monoclinic Cd5ZnMgTe7 (space group Cm) by LDA (remark: doubtful: it includes the strain energy of another functional's geometry) => energy of formation -0.42 eV per atom
tetragonal Ag2PdY3 (space group P4/mmm), pressurized to 0.5 GPa by PET-MAD-S 1.6 (machine-learned potential) => lowest optical phonon at the zone centre (negative if imaginary) 56.21 cm⁻¹
tetragonal BeCN2 (space group I-4m2) by TPSS (remark: doubtful) => hole mass (harmonic mean over directions) 0.766 m_e
tetragonal AgBa2 (space group I4/mmm) by PBEsol => volume 40.2 Å³ per atom
orthorhombic AlCu (space group Pmmm), with the lattice vectors of PtAl by r2SCAN (remark: without LO-TO splitting) => top optical phonon 203 cm⁻¹
orthorhombic HfSc2N2 (space group Immm) by MACE-MPA-0 (machine-learned potential) (remark: without LO-TO splitting) => top optical phonon 514 cm⁻¹
GaBP2 (space group P3m1) by LDA => mean electron mass 0.32 electron masses
tetragonal In2CuAgTe4 (space group I-42m), under biaxial strain of +1% in the (001) plane by N12 => computed band gap 0.00 eV